DFT results

PET-MAD-S 1.6+D3(BJ) (machine-learned potential) run on InSiS₃ (space group #162), +1% biaxial strain in the (0001) plane, other dimensions held (remark: without LO-TO splitting) finished: highest Γ-point phonon frequency = 613 1/cm
rVV10 run on TiMo₃S₅Te₃ (space group #156) (remark: without LO-TO splitting) finished: highest Γ-point phonon frequency = 410 1/cm
EAM (force field) run on β-TiCu₃, -0.5% uniaxial strain along [100] (remark: without LO-TO splitting) finished: highest Γ-point phonon frequency = 288 1/cm
HSE06 run on CsRb₂NbSe₃Te (space group #8), +2% uniaxial strain along [010] (remark: without LO-TO splitting) finished: highest Γ-point phonon frequency = 323 1/cm
PBEsol run on aluminium monoxycarbide (space group #166), +1.5% biaxial strain in the (10-10) plane (remark: without LO-TO splitting) finished: highest Γ-point phonon frequency = 734 1/cm
SevenNet-0 (machine-learned potential) run on Cs₂K₂ZnSb₂ (space group #166) (remark: without LO-TO splitting) finished: highest Γ-point phonon frequency = 240 1/cm
HISS+SOC run on chalcopyrite copper gallium ditelluride (space group #122), +1% uniaxial strain along [100] (remark: without LO-TO splitting) finished: highest Γ-point phonon frequency = 215 1/cm
HSE06 run on Pd₂RhAl (space group #123) (remark: without LO-TO splitting) finished: highest Γ-point phonon frequency = 251 1/cm
LDA run on ClBr (space group #14) (remark: without LO-TO splitting) finished: highest Γ-point phonon frequency = 334 1/cm
rVV10 run on In₃GaSe₄ (space group #160), +3% biaxial strain in the (0001) plane (remark: without LO-TO splitting) finished: highest Γ-point phonon frequency = 228 1/cm
HSE06 run on Pd₂CuSn₂ (space group #164) (remark: without LO-TO splitting) finished: highest Γ-point phonon frequency = 184 1/cm
PBEsol run on MnZn₂CoSe₄ (space group #111) (remark: doubtful; without LO-TO splitting) finished: highest Γ-point phonon frequency = 278 1/cm